{"formula": "MgO", "case": "Ge_{Mg}, charge +2, atom: Mg with 6 O at 2.05 to 2.33 Å, 4.3 Å from the defect", "xc": "r2SCAN meta-GGA", "ground-state partial charge on magnesium from Bader analysis [e]": 1.68, "change in Mg Bader charge relative to the perfect crystal [e]": 0.01}